Q: What does r2SCAN+rVV10 give for SrCa2Zn2P4 in C2/m (remark: doubtful: it includes the strain energy of another functional's geometry)?
A: The mixing enthalpy with respect to C2/m Sr3Zn2P4 and C2/m Ca3Zn2P4 is 25.73 meV atom⁻¹.